Relaxed structures from a DFT study of these cases:
- a regular Si-Si bond with added H near the interface of SiO2 on relaxed Si0.5Ge0.5(001)
- a regular Si-Si bond near the interface of SiO2 on relaxed Si0.5Ge0.5(001)

They can include metastable forms and reference structures, such as a clean host or a free molecule. Learned potentials proposed many of the starting structures, and made any amorphous part.

A periodic cell (Ge47H5O72Si89, charge -1), relaxed in r2SCAN:
213
Lattice="11.1006 0 0 0 11.1006 0 0.0499 0.6202 30.3851" pbc="T T T"
H 2.746 8.288 0.051
O 10.404 5.642 0.172
O 10.905 0.314 0.435
O 5.41 9.196 0.408
Ge 1.713 7.278 0.549
O 3.544 10.933 0.455
Ge 6.628 1.183 0.552
Si 3.6 3.764 0.59
Si 0.961 1.442 0.74
H 5.694 5.622 0.678
Si 6.895 6.487 0.76
Si 9.56 4.479 0.935
Si 9.905 10.211 0.886
Si 5.902 8.362 1.739
Si 2.721 0.362 1.804
Ge 5.527 2.986 1.84
Si 2.844 5.628 1.888
Ge 0.132 8.54 1.979
Si 8.211 0.168 2.071
Ge 11.034 3.042 2.067
Si 8.275 5.654 2.396
Ge 4.243 7.148 3.163
Ge 4.154 1.584 3.301
Si 1.561 9.917 3.297
Ge 9.616 1.599 3.424
Si 1.429 4.395 3.362
Ge 9.779 7.176 3.428
Si 6.973 9.777 3.356
Si 6.894 4.17 3.495
Ge 0.042 0.139 4.683
Si 2.79 2.985 4.709
Ge 5.511 5.687 4.714
Si 2.892 8.527 4.666
Ge 5.518 11.189 4.692
Ge 0.035 5.701 4.8
Si 8.376 8.533 4.79
Si 8.314 2.939 4.881
Ge 1.437 1.564 6.1
Si 4.121 4.341 6.133
Ge 1.498 7.138 6.099
Ge 6.987 7.073 6.109
Si 4.153 9.866 6.134
Si 9.741 9.903 6.137
Ge 6.952 1.476 6.152
Si 9.706 4.335 6.18
Ge 0.04 2.966 7.523
Ge 5.557 2.963 7.502
Si 2.784 5.699 7.523
Si 8.333 5.688 7.535
Ge 0.058 8.533 7.508
Ge 5.587 8.519 7.501
Si 2.787 11.239 7.501
Si 8.358 11.222 7.533
Ge 9.719 1.547 8.906
Ge 4.141 1.554 8.9
Si 1.432 4.336 8.91
Si 6.981 4.314 8.91
Ge 4.164 7.105 8.893
Ge 9.708 7.112 8.894
Si 1.449 9.89 8.921
Si 6.991 9.874 8.905
Si 2.801 2.984 10.285
Si 8.364 2.961 10.285
Ge 5.562 5.684 10.286
Ge 11.102 5.674 10.29
Si 2.811 8.511 10.293
Si 8.334 8.519 10.28
Ge 0.036 11.247 10.315
Ge 5.585 11.251 10.29
Ge 1.459 1.594 11.704
Ge 7.009 1.577 11.697
Si 4.151 4.336 11.68
Si 9.701 4.308 11.694
Ge 1.439 7.071 11.668
Ge 6.973 7.105 11.678
Si 4.179 9.88 11.667
Si 9.688 9.873 11.653
Si 8.319 5.67 13.043
Ge 11.077 8.479 12.998
Si 2.852 11.264 13.039
Ge 0.039 3.004 13.122
Ge 5.605 3.044 13.069
Si 2.773 5.644 13.09
Ge 5.548 8.508 13.087
Si 8.371 11.24 13.067
Si 1.395 9.885 14.275
Ge 4.262 1.581 14.438
Ge 9.714 7.004 14.421
Si 7.029 9.845 14.425
Ge 9.708 1.577 14.481
Si 6.941 4.444 14.524
Ge 4.076 7.091 14.469
Si 1.457 4.319 14.58
Si 2.628 8.522 15.732
Si 8.324 3.031 15.819
Si 8.39 8.465 15.777
Ge 0.085 11.217 15.781
Ge 5.713 11.237 15.826
Si 2.83 2.867 15.914
Ge 0.057 5.743 15.977
Ge 5.509 5.838 15.967
Ge 3.747 10.253 16.877
Si 2.01 0.846 16.987
Si 10.194 9.411 16.965
Si 0.838 7.76 17.096
Si 7.128 1.558 17.167
Ge 9.818 4.164 17.34
Si 4.218 4.27 17.268
Si 6.951 7.318 17.261
H 10.807 3.098 17.832
O 8.347 0.915 18.099
O 7.628 6.204 18.229
O 6.371 8.463 18.305
H 3.931 9.871 18.339
Si 5.498 2.641 18.425
O 3.261 5.073 18.389
O 9.804 9.844 18.515
O 1.825 0.741 18.651
O 1.065 7.669 18.748
O 4.318 1.576 18.847
Si 8.8 5.478 19.067
Si 8.905 10.991 19.217
Si 2.876 1.558 19.577
O 2.192 3.005 19.642
Si 2.336 4.587 19.632
O 0.857 5.211 19.555
O 9.825 6.636 19.59
O 6.213 3.089 19.815
Si 0.323 6.717 19.826
Si 6.541 9.075 19.795
O 7.594 10.294 19.874
O 9.834 0.671 20.313
O 5.097 9.609 20.335
O 8.108 4.804 20.378
O 7.027 7.922 20.848
Si 6.689 4.197 20.874
O 5.524 5.318 20.936
O 3.148 1.031 21.065
O 2.94 4.997 21.064
O 3.893 7.398 21.096
O 0.646 7.199 21.329
Si 4.166 5.881 21.591
Si 4.307 8.89 21.564
Si 10.402 11.414 21.797
O 3.012 9.718 22.027
O 9.86 9.918 22.042
O 0.905 11.378 22.038
Si 2.503 11.247 22.243
O 6.9 3.451 22.28
Si 6.802 7.906 22.458
O 5.408 8.702 22.761
O 9.787 1.327 22.881
Si 0.516 6.944 22.918
O 6.763 6.406 23.031
O 10.958 5.505 23.237
O 4.157 5.786 23.203
O 7.997 8.597 23.235
Si 9.493 9.108 23.377
O 1.946 7.086 23.634
O 10.624 8.005 23.6
O 3.043 0.635 23.686
O 5.192 2.149 23.84
Si 6.548 3.013 23.793
O 7.701 2.026 24.334
Si 9.311 1.987 24.274
O 9.865 3.478 24.301
Si 3.177 6.352 24.369
Si 10.083 5.039 24.519
Si 7.08 5.879 24.538
O 8.683 5.826 24.648
Si 4.043 1.413 24.708
O 6.474 4.379 24.677
O 9.417 10.016 24.676
O 2.699 5.111 25.26
O 3.928 7.429 25.3
O 3.195 2.566 25.427
O 9.861 1.229 25.59
O 6.474 6.926 25.62
O 4.681 11.545 25.846
O 10.882 5.303 25.887
Si 10.102 10.762 25.896
O 0.59 10.428 25.973
Si 3.185 3.94 26.256
Si 5.159 7.581 26.346
O 5.275 9.15 26.736
O 4.611 4.276 26.926
Si 4.489 10.525 27.108
O 2.895 10.248 27.244
O 9.436 10.254 27.278
Si 1.414 10.852 27.315
O 1.329 1.355 27.357
O 2.149 3.804 27.458
Si 10.581 5.049 27.454
O 4.899 6.757 27.71
O 10.749 3.466 27.815
O 9.065 5.52 27.79
Si 1.096 2.771 28.087
Si 5.064 5.205 28.186
O 0.56 5.931 28.279
O 6.62 4.838 28.426
O 4.981 11.134 28.537
Si 10.183 9.695 28.607
O 0.617 10.262 28.595
O 10.329 8.097 28.652
Si 7.986 5.467 28.999
Si 0.206 7.033 29.422
O 4.178 4.972 29.488
O 1.385 2.602 29.639
O 7.663 6.941 29.637
H 7.429 2.294 29.705
O 9.343 10.218 29.873
O 8.603 4.489 30.157
Si 5.061 11.268 30.184

A periodic cell (Ge47H5O72Si89, charge -1), relaxed in r2SCAN:
213
Lattice="11.1006 0 0 0 11.1006 0 0.0499 0.6202 30.3851" pbc="T T T"
O 10.344 5.592 0.142
O 10.984 0.355 0.441
O 5.329 9.126 0.424
O 3.545 10.941 0.449
Ge 6.638 1.136 0.544
Ge 1.676 7.269 0.528
Si 3.637 3.803 0.615
H 8.533 7.97 0.566
Si 1.028 1.486 0.774
Si 7.491 6.947 0.784
Si 9.939 10.274 0.844
Si 9.551 4.439 0.971
Si 2.76 0.373 1.821
Ge 5.58 2.998 1.802
Si 5.838 8.285 1.755
Si 2.821 5.642 1.886
Ge 0.13 8.564 1.955
Si 8.223 0.146 2.07
Ge 11.048 3.038 2.099
Si 8.335 5.649 2.455
Ge 4.2 7.142 3.178
Ge 4.203 1.607 3.29
Si 6.974 9.738 3.342
Si 1.564 9.93 3.292
Ge 9.611 1.59 3.432
Si 1.44 4.399 3.378
Si 6.896 4.19 3.485
Ge 9.84 7.186 3.465
Ge 0.047 0.142 4.689
Si 2.815 2.986 4.706
Ge 5.504 5.695 4.71
Si 2.886 8.546 4.675
Ge 5.555 11.195 4.685
Ge 0.078 5.713 4.837
Si 8.392 8.529 4.793
Si 8.323 2.958 4.875
Ge 1.452 1.568 6.095
Si 4.131 4.345 6.14
Ge 6.996 7.074 6.104
Ge 1.527 7.153 6.13
Si 4.169 9.882 6.126
Si 9.75 9.904 6.142
Ge 6.971 1.489 6.153
Si 9.72 4.342 6.183
Ge 0.056 2.971 7.521
Ge 5.57 2.966 7.505
Si 2.807 5.704 7.54
Si 8.341 5.69 7.535
Ge 0.066 8.539 7.519
Ge 5.597 8.526 7.494
Si 2.8 11.245 7.5
Si 8.374 11.231 7.534
Ge 4.151 1.56 8.902
Ge 9.736 1.552 8.908
Si 1.443 4.341 8.914
Si 6.993 4.317 8.914
Ge 4.186 7.112 8.901
Ge 9.715 7.115 8.896
Si 1.463 9.896 8.924
Si 7.001 9.881 8.901
Si 2.811 2.988 10.288
Si 8.377 2.962 10.285
Ge 5.578 5.688 10.292
Ge 11.11 5.676 10.292
Si 2.823 8.514 10.294
Si 8.341 8.525 10.279
Ge 0.05 11.251 10.319
Ge 5.594 11.254 10.29
Ge 1.47 1.598 11.707
Ge 7.02 1.58 11.696
Si 4.161 4.34 11.682
Si 9.711 4.31 11.695
Ge 1.449 7.074 11.668
Ge 6.986 7.11 11.681
Si 4.189 9.883 11.669
Si 9.699 9.877 11.652
Si 8.33 5.672 13.044
Ge 11.086 8.481 12.998
Si 2.861 11.265 13.041
Ge 0.048 3.006 13.125
Ge 5.615 3.046 13.069
Si 2.781 5.646 13.091
Ge 5.556 8.509 13.088
Si 8.381 11.242 13.067
Si 1.403 9.886 14.277
Ge 4.271 1.583 14.437
Ge 9.727 7.004 14.421
Si 7.039 9.845 14.424
Ge 9.717 1.579 14.482
Si 6.95 4.447 14.521
Ge 4.084 7.093 14.47
Si 1.466 4.32 14.582
Si 2.635 8.523 15.734
Si 8.33 3.034 15.816
Si 8.4 8.463 15.774
Ge 0.093 11.218 15.783
Ge 5.721 11.237 15.821
Si 2.839 2.868 15.913
Ge 0.066 5.743 15.981
Ge 5.518 5.839 15.967
Ge 3.755 10.256 16.876
Si 2.017 0.848 16.989
Si 10.203 9.406 16.961
Si 0.849 7.759 17.102
Si 7.135 1.557 17.158
Ge 9.821 4.165 17.342
Si 4.227 4.269 17.266
Si 6.958 7.321 17.261
H 10.807 3.097 17.836
O 8.359 0.912 18.082
O 7.63 6.208 18.235
O 6.378 8.471 18.299
H 3.94 9.877 18.338
Si 5.507 2.638 18.421
O 3.27 5.074 18.386
O 9.804 9.834 18.51
O 1.835 0.741 18.653
O 1.071 7.668 18.755
O 4.33 1.573 18.853
Si 8.803 5.479 19.069
Si 8.913 10.992 19.204
O 0.862 5.205 19.544
Si 2.886 1.558 19.579
O 2.205 3.006 19.642
Si 2.343 4.587 19.627
O 9.831 6.634 19.591
O 6.227 3.09 19.806
Si 0.328 6.709 19.828
Si 6.546 9.086 19.789
O 7.596 10.308 19.866
O 9.853 0.672 20.289
O 5.102 9.617 20.331
O 8.113 4.806 20.383
O 7.035 7.935 20.842
Si 6.69 4.201 20.868
O 5.526 5.323 20.916
O 3.151 1.033 21.07
O 2.941 5.004 21.059
O 3.9 7.403 21.088
O 0.649 7.17 21.337
Si 4.172 5.885 21.581
Si 4.311 8.894 21.558
Si 10.407 11.402 21.774
O 3.01 9.715 22.017
O 9.879 9.895 21.993
O 0.906 11.384 22.048
Si 2.506 11.244 22.245
O 6.876 3.458 22.278
Si 6.81 7.917 22.45
O 9.755 1.301 22.85
O 5.412 8.708 22.756
Si 0.529 6.935 22.93
O 6.769 6.412 23.014
O 4.172 5.786 23.193
O 8.006 8.607 23.228
O 10.993 5.499 23.292
Si 9.509 9.11 23.343
O 1.965 7.094 23.631
O 10.631 8.004 23.591
O 3.059 0.613 23.69
Si 6.529 3.023 23.791
O 5.144 2.208 23.86
Si 9.266 1.98 24.228
O 9.768 3.488 24.2
O 7.655 1.989 24.305
Si 3.177 6.323 24.36
Si 10.055 5.019 24.522
Si 7.089 5.894 24.523
O 8.692 5.869 24.636
O 9.461 10.057 24.613
Si 4.038 1.403 24.723
O 6.504 4.387 24.68
O 2.668 5.052 25.194
O 3.916 7.367 25.334
O 3.142 2.498 25.478
O 9.848 1.266 25.557
O 6.481 6.942 25.599
Si 10.127 10.801 25.845
O 4.733 11.541 25.838
O 10.791 5.174 25.937
O 0.622 10.508 25.922
Si 3.123 3.912 26.241
Si 5.165 7.554 26.352
O 5.261 9.127 26.733
O 4.545 4.258 26.915
Si 4.51 10.522 27.099
O 9.464 10.243 27.207
O 2.909 10.299 27.208
Si 1.421 10.872 27.296
O 2.061 3.83 27.424
O 1.271 1.362 27.451
Si 10.494 5.022 27.515
O 4.955 6.716 27.712
O 8.978 5.474 27.884
O 10.705 3.468 27.969
Si 1.075 2.795 28.152
Si 5.036 5.157 28.181
O 0.473 5.995 28.238
O 6.561 4.677 28.445
O 0.649 10.17 28.53
O 4.998 11.097 28.545
Si 10.179 9.728 28.57
O 10.2 8.131 28.748
Si 7.879 5.348 29.083
Si 0.127 7.047 29.427
O 4.128 4.981 29.479
H 7.434 2.203 29.676
O 1.478 2.676 29.686
O 7.392 6.767 29.718
O 9.386 10.428 29.773
Si 5.056 11.216 30.195
O 8.545 4.42 30.25
H 2.759 8.875 30.373

A periodic cell (Ge47H5O72Si89, charge -1), relaxed in r2SCAN:
213
Lattice="11.1006 0 0 0 11.1006 0 0.0499 0.6202 30.3851" pbc="T T T"
O 10.175 5.833 0.173
O 10.875 0.389 0.328
Ge 1.601 7.185 0.401
O 3.394 11.078 0.41
Ge 6.562 1.156 0.546
O 5.135 9.265 0.633
Si 4.648 4.881 0.74
Si 6.439 6.489 0.687
Si 0.865 1.507 0.846
Si 9.899 10.236 0.771
Si 9.387 4.574 0.854
Si 2.614 0.345 1.847
Ge 5.553 2.967 1.895
Si 2.76 5.723 1.917
Si 5.668 8.299 1.862
Ge 0.068 8.518 1.879
Si 8.161 0.108 2.016
Ge 10.855 3.129 2.064
Si 7.985 5.703 2.24
Ge 4.059 1.616 3.284
Si 1.358 4.387 3.329
Ge 4.05 7.215 3.308
Ge 9.617 7.156 3.29
Si 6.893 9.743 3.341
Si 1.445 9.881 3.292
Ge 9.498 1.594 3.403
Si 6.84 4.201 3.537
Ge 5.453 0.102 4.655
Ge 11.045 0.145 4.655
Si 2.708 2.999 4.715
Ge 5.399 5.699 4.731
Ge 11.021 5.729 4.71
Si 8.308 8.519 4.761
Si 2.712 8.553 4.766
Si 8.229 2.928 4.898
Ge 1.357 1.556 6.084
Si 9.646 4.343 6.147
Ge 1.334 7.13 6.124
Ge 6.914 7.077 6.098
Si 4.078 9.895 6.129
Si 9.655 9.896 6.12
Ge 6.854 1.475 6.16
Si 4.034 4.347 6.151
Ge 5.473 2.966 7.515
Ge 11.07 2.974 7.507
Si 2.681 5.706 7.52
Si 8.266 5.687 7.518
Ge 5.516 8.531 7.489
Ge 11.046 8.542 7.535
Si 8.277 11.216 7.521
Si 2.718 11.251 7.505
Ge 9.647 1.547 8.889
Ge 4.068 1.559 8.916
Si 1.359 4.334 8.916
Si 6.918 4.316 8.904
Ge 4.086 7.113 8.876
Ge 9.617 7.11 8.909
Si 1.379 9.89 8.918
Si 6.921 9.874 8.907
Si 2.734 2.99 10.297
Si 8.302 2.961 10.279
Ge 5.496 5.694 10.273
Ge 11.037 5.679 10.295
Si 2.748 8.517 10.292
Si 8.257 8.521 10.293
Ge 5.524 11.256 10.296
Ge 11.072 11.254 10.309
Ge 1.399 1.591 11.707
Ge 6.957 1.58 11.703
Si 4.099 4.341 11.681
Si 9.645 4.303 11.691
Ge 1.387 7.073 11.675
Ge 6.904 7.106 11.684
Si 4.123 9.878 11.67
Si 9.632 9.874 11.653
Si 8.268 5.67 13.035
Ge 11.029 8.487 13.005
Si 2.804 11.266 13.042
Ge 11.09 3.005 13.124
Ge 5.559 3.053 13.076
Si 2.734 5.649 13.099
Ge 5.493 8.511 13.097
Si 8.325 11.242 13.074
Si 1.358 9.886 14.286
Ge 4.221 1.58 14.444
Ge 9.666 6.997 14.417
Si 6.984 9.845 14.432
Ge 9.674 1.573 14.489
Si 6.907 4.453 14.529
Ge 4.046 7.088 14.489
Si 1.418 4.315 14.578
Si 2.599 8.525 15.74
Si 8.299 3.041 15.816
Si 8.35 8.459 15.777
Ge 0.059 11.221 15.8
Ge 5.685 11.247 15.84
Si 2.793 2.869 15.92
Ge 11.124 5.742 15.968
Ge 5.502 5.853 15.994
Si 10.169 9.389 16.945
Ge 3.721 10.25 16.897
Si 1.987 0.852 17.015
Si 0.816 7.747 17.096
Si 7.136 1.56 17.172
Ge 9.807 4.158 17.338
Si 4.218 4.254 17.253
Si 6.954 7.329 17.321
H 10.805 3.088 17.804
O 8.393 0.918 18.056
O 7.657 6.212 18.267
Si 5.495 2.632 18.423
O 3.311 5.07 18.404
O 6.406 8.467 18.39
H 3.917 9.853 18.356
O 9.758 9.788 18.497
O 1.822 0.766 18.682
O 1.05 7.65 18.744
O 4.336 1.539 18.833
Si 8.819 5.453 19.094
Si 8.933 10.995 19.185
Si 2.911 1.547 19.597
O 0.914 5.185 19.559
O 2.276 3.011 19.699
Si 2.403 4.592 19.661
O 9.859 6.579 19.652
O 6.121 3.157 19.824
Si 0.361 6.68 19.844
Si 6.594 9.125 19.862
O 7.601 10.385 19.878
O 9.929 0.636 20.242
O 8.124 4.746 20.386
O 5.151 9.641 20.419
Si 6.673 4.226 20.886
O 7.16 8.04 20.943
O 5.603 5.436 20.96
O 3.199 1.009 21.078
O 3.015 5.038 21.079
O 3.926 7.454 21.175
O 0.747 7.143 21.337
Si 4.226 5.933 21.627
Si 4.375 8.928 21.659
Si 10.455 11.358 21.735
O 9.993 9.825 21.947
O 3.083 9.754 22.14
O 0.944 11.413 22.064
O 6.792 3.465 22.29
Si 2.545 11.281 22.29
Si 6.937 8.012 22.555
O 9.693 1.21 22.775
O 5.49 8.719 22.842
Si 0.623 6.898 22.929
O 6.997 6.487 23.07
O 4.242 5.8 23.239
O 0.07 5.429 23.296
O 8.075 8.801 23.364
Si 9.645 9.125 23.357
O 10.622 7.882 23.544
O 3.059 0.717 23.723
O 2.041 7.145 23.661
Si 6.535 3.065 23.831
O 9.667 3.497 23.906
O 5.123 2.32 24.016
Si 9.229 1.978 24.109
O 7.626 1.954 24.257
Si 3.263 6.385 24.401
Si 10.177 4.904 24.462
Si 7.293 5.926 24.573
O 9.922 10.09 24.582
O 6.661 4.434 24.701
O 8.901 5.867 24.731
Si 3.995 1.48 24.813
O 2.709 5.164 25.286
O 4.06 7.422 25.337
O 9.864 1.371 25.465
O 3.072 2.584 25.534
O 6.641 6.979 25.616
O 11.003 4.714 25.832
Si 10.322 10.971 25.843
O 4.632 11.578 25.929
O 0.823 10.937 26.072
Si 3.15 3.995 26.302
Si 5.322 7.595 26.35
O 5.421 9.172 26.732
O 4.598 4.311 26.923
Si 4.543 10.48 27.147
O 9.61 10.35 27.154
O 2.982 10.042 27.27
O 8.942 4.46 27.394
Si 10.555 4.468 27.368
Si 1.648 10.916 27.471
O 2.209 3.93 27.595
O 5.086 6.749 27.705
O 2.031 1.32 27.886
O 11 2.995 27.903
Si 5.104 5.197 28.188
O 0.108 5.64 28.285
Si 1.435 2.74 28.354
O 8.153 6.661 28.433
O 10.441 8.121 28.431
O 6.548 4.555 28.474
Si 10.277 9.718 28.493
Si 8.06 5.061 28.612
O 0.699 10.288 28.609
O 4.971 11.072 28.608
H 7.664 7.15 29.138
Si 11.118 6.916 29.291
O 4.246 5.101 29.556
H 7.342 2.267 29.689
O 9.394 10.207 29.748
O 1.593 2.875 29.939
O 8.674 4.446 29.993
Si 4.931 11.278 30.249
H 2.714 8.771 30.252

A periodic cell (Ge47H5O72Si89, net moment 1 μB), relaxed in r2SCAN:
213
Lattice="11.1006 0 0 0 11.1006 0 0.0499 0.6202 30.3851" pbc="T T T"
H 2.746 8.292 0
O 10.449 5.56 0.122
O 10.953 0.355 0.347
O 5.373 9.198 0.405
O 3.545 10.979 0.438
Ge 6.654 1.155 0.512
Ge 1.676 7.316 0.481
Si 3.86 4.015 0.682
H 5.688 5.613 0.737
Si 0.976 1.467 0.788
Si 6.896 6.492 0.755
Si 9.932 10.264 0.827
Si 9.561 4.46 0.921
Si 5.894 8.368 1.724
Si 2.728 0.339 1.821
Ge 5.602 2.91 1.881
Si 2.766 5.706 1.902
Ge 0.125 8.572 1.939
Si 8.238 0.173 2.05
Ge 11.003 3.035 2.102
Si 8.3 5.674 2.373
Ge 4.253 7.158 3.166
Ge 4.147 1.573 3.316
Si 6.986 9.78 3.332
Si 1.554 9.908 3.297
Ge 9.605 1.586 3.449
Si 1.414 4.391 3.368
Ge 9.791 7.201 3.411
Si 6.917 4.205 3.492
Ge 0.043 0.132 4.692
Si 2.792 2.992 4.713
Ge 5.507 5.689 4.717
Si 2.882 8.52 4.667
Ge 5.535 11.185 4.687
Ge 0.033 5.721 4.794
Si 8.378 8.538 4.78
Si 8.303 2.94 4.886
Ge 1.437 1.565 6.099
Si 4.122 4.341 6.137
Ge 1.494 7.138 6.108
Ge 6.992 7.08 6.102
Si 4.159 9.863 6.123
Si 9.739 9.898 6.14
Ge 6.945 1.479 6.16
Si 9.705 4.344 6.17
Ge 0.034 2.969 7.516
Ge 5.553 2.961 7.51
Si 2.784 5.699 7.524
Si 8.333 5.69 7.531
Ge 0.053 8.531 7.515
Ge 5.587 8.518 7.498
Si 2.791 11.235 7.494
Si 8.358 11.223 7.532
Ge 4.139 1.548 8.902
Ge 9.718 1.547 8.904
Si 1.429 4.335 8.907
Si 6.982 4.315 8.908
Ge 4.165 7.104 8.892
Ge 9.706 7.108 8.897
Si 1.45 9.89 8.918
Si 6.99 9.873 8.902
Si 2.795 2.978 10.283
Si 8.362 2.959 10.282
Ge 5.563 5.683 10.284
Ge 11.102 5.67 10.29
Si 2.81 8.509 10.29
Si 8.331 8.517 10.278
Ge 0.037 11.246 10.313
Ge 5.585 11.247 10.29
Si 9.688 9.87 11.649
Ge 1.456 1.591 11.704
Ge 7.009 1.575 11.696
Si 4.149 4.332 11.674
Si 9.7 4.304 11.691
Ge 1.439 7.069 11.667
Ge 6.971 7.104 11.677
Si 4.178 9.875 11.665
Si 8.319 5.667 13.038
Ge 11.074 8.475 12.996
Si 2.851 11.259 13.036
Ge 0.035 2.999 13.121
Ge 5.603 3.041 13.065
Si 2.773 5.639 13.085
Ge 5.545 8.504 13.087
Si 8.371 11.235 13.064
Si 1.394 9.879 14.273
Ge 4.26 1.576 14.433
Ge 9.712 6.997 14.419
Si 7.028 9.841 14.423
Ge 9.707 1.571 14.479
Si 6.941 4.442 14.517
Ge 4.077 7.084 14.468
Si 1.456 4.315 14.576
Si 2.627 8.515 15.729
Si 8.323 3.029 15.812
Si 8.386 8.456 15.775
Ge 0.083 11.21 15.777
Ge 5.713 11.235 15.821
Si 2.827 2.861 15.906
Ge 0.056 5.737 15.974
Ge 5.513 5.833 15.966
Ge 3.748 10.247 16.872
Si 2.009 0.84 16.981
Si 10.192 9.4 16.958
Si 0.838 7.753 17.096
Si 7.131 1.557 17.161
Ge 9.82 4.154 17.336
Si 4.219 4.26 17.257
Si 6.952 7.31 17.272
H 10.81 3.083 17.816
O 8.358 0.909 18.074
O 7.631 6.189 18.229
O 6.375 8.45 18.32
H 3.936 9.865 18.333
Si 5.495 2.632 18.421
O 3.269 5.072 18.375
O 9.794 9.829 18.505
O 1.824 0.736 18.643
O 1.061 7.66 18.746
O 4.322 1.556 18.834
Si 8.802 5.462 19.069
Si 8.905 10.987 19.2
O 0.867 5.197 19.542
Si 2.881 1.548 19.568
O 2.209 3 19.627
Si 2.348 4.581 19.621
O 9.829 6.616 19.593
O 6.183 3.101 19.814
Si 0.327 6.698 19.823
Si 6.545 9.08 19.805
O 7.585 10.311 19.859
O 9.841 0.661 20.292
O 5.099 9.609 20.344
O 8.111 4.781 20.377
Si 6.677 4.205 20.869
O 5.544 5.358 20.923
O 7.051 7.95 20.873
O 3.146 1.023 21.058
O 2.958 4.991 21.05
O 3.881 7.406 21.1
O 0.656 7.163 21.331
Si 4.174 5.889 21.579
Si 4.305 8.893 21.571
Si 10.396 11.39 21.775
O 3.008 9.719 22.035
O 9.881 9.879 22.003
O 0.896 11.385 22.037
Si 2.494 11.247 22.237
O 6.847 3.464 22.282
Si 6.815 7.935 22.48
O 5.402 8.701 22.773
O 9.74 1.276 22.86
Si 0.518 6.912 22.918
O 6.799 6.429 23.05
O 4.175 5.783 23.193
O 10.977 5.471 23.261
O 7.99 8.653 23.275
Si 9.514 9.105 23.361
O 1.946 7.063 23.643
O 10.608 7.966 23.584
O 3.03 0.64 23.681
Si 6.511 3.03 23.797
O 5.11 2.245 23.89
Si 9.227 1.969 24.219
O 9.7 3.486 24.169
O 7.616 1.961 24.291
Si 3.184 6.325 24.358
Si 10.056 4.997 24.503
Si 7.114 5.899 24.552
O 9.534 10.043 24.64
Si 4.005 1.412 24.723
O 6.531 4.39 24.696
O 8.718 5.88 24.695
O 2.714 5.064 25.233
O 3.923 7.395 25.31
O 3.112 2.49 25.514
O 9.806 1.284 25.57
O 6.484 6.93 25.64
O 4.684 11.525 25.827
O 10.865 5.087 25.89
Si 10.13 10.832 25.874
O 0.631 10.602 25.997
Si 3.156 3.909 26.261
Si 5.155 7.567 26.345
O 5.256 9.132 26.755
O 4.598 4.226 26.924
Si 4.491 10.524 27.099
O 9.453 10.268 27.235
O 2.9 10.271 27.281
Si 1.427 10.888 27.384
O 2.137 3.853 27.488
Si 10.578 5.009 27.47
O 1.361 1.371 27.627
O 4.898 6.725 27.708
O 9.061 5.488 27.799
O 10.78 3.484 28.022
Si 5.071 5.173 28.149
Si 1.156 2.836 28.242
O 0.543 6.011 28.18
O 6.614 4.791 28.419
O 5.001 11.144 28.526
Si 10.153 9.696 28.578
O 0.615 10.17 28.587
O 10.217 8.095 28.697
Si 7.973 5.435 28.994
Si 0.165 7.041 29.374
O 4.19 4.939 29.48
O 7.621 6.909 29.625
H 7.428 2.31 29.67
O 1.549 2.795 29.799
O 9.332 10.29 29.83
O 8.571 4.473 30.175
Si 5.053 11.27 30.164
